First-principles data

| Crystal | Theory | Remark | Result |
|---|---|---|---|
| ZrSe2 on PtSeTe | r2SCAN+rVV10 with HSE06 band edges | unreliable, as it has next to no gap; this method failed a lab check: barrier for holes | valence band step from ZrSe2 to PtSeTe 0.950 eV |
| SbI3 on ZrS2 | r2SCAN+rVV10 with HSE06 band edges | this method failed a lab check: barrier for holes | valence band step from SbI3 to ZrS2 -0.513 eV |
| monolayer ZrSeS stacked on monolayer PtTe2 | r2SCAN+rVV10 with HSE06 band edges | unreliable, as it has next to no gap; this method failed a lab check: barrier for holes | valence band step from ZrSeS to PtTe2 1.392 eV |
| monolayer PbBi2Te4 stacked on monolayer In2Se3-oct | r2SCAN+rVV10 with HSE06 band edges | this method failed a lab check: barrier for holes | valence band step from PbBi2Te4 to In2Se3-oct -1.181 eV |
| monolayer WTeSe stacked on monolayer PtTe2 | r2SCAN+rVV10 with HSE06 band edges | this method failed a lab check: barrier for holes | valence band step from WTeSe to PtTe2 0.797 eV |
| monolayer ZrSSe stacked on monolayer SnSe2 | r2SCAN+rVV10 with HSE06 band edges | this method failed a lab check: barrier for holes | valence band step from ZrSSe to SnSe2 -0.201 eV |
| monolayer GeSe stacked on monolayer SnS2 | r2SCAN+rVV10 with HSE06 band edges | unreliable, as it has next to no gap; this method failed a lab check: barrier for holes | valence band step from GeSe to SnS2 -1.936 eV |
| WTeS on MoSe2 | r2SCAN+rVV10 with HSE06 band edges | this method failed a lab check: barrier for holes | valence band step from WTeS to MoSe2 0.390 eV |
| monolayer Bi2Se3 stacked on monolayer GeSe | r2SCAN+rVV10 with HSE06 band edges | unreliable, as it has next to no gap; this method failed a lab check: barrier for holes | valence band step from Bi2Se3 to GeSe 1.217 eV |
| monolayer PdSe2 stacked on monolayer WSe2 | r2SCAN+rVV10 with HSE06 band edges | this method failed a lab check: barrier for holes | valence band step from PdSe2 to WSe2 0.686 eV |
| monolayer MgAl2Se4 stacked on monolayer GeS | r2SCAN+rVV10 with HSE06 band edges | this method failed a lab check: barrier for holes | valence band step from MgAl2Se4 to GeS -0.088 eV |
| monolayer MoTeS stacked on monolayer SbI3 | r2SCAN+rVV10 with HSE06 band edges | this method failed a lab check: barrier for holes | valence band step from MoTeS to SbI3 -0.237 eV |
| monolayer GaS stacked on monolayer In2Se3-oct | r2SCAN+rVV10 with HSE06 band edges | this method failed a lab check: barrier for holes | valence band step from GaS to In2Se3-oct -0.005 eV |
| SnSe2 on antimonene | r2SCAN+rVV10 with HSE06 band edges | unreliable, as it has next to no gap; this method failed a lab check: barrier for holes | valence band step from SnSe2 to antimonene 1.108 eV |
| MoSTe on HfSeS | r2SCAN+rVV10 with HSE06 band edges | unreliable, as it has next to no gap; this method failed a lab check: barrier for holes | valence band step from MoSTe to HfSeS -1.240 eV |
| monolayer Mo0.75W0.25Te2 stacked on monolayer MoSTe | r2SCAN+rVV10 with HSE06 band edges | this method failed a lab check: barrier for holes | valence band step from Mo0.75W0.25Te2 to MoSTe 0.219 eV |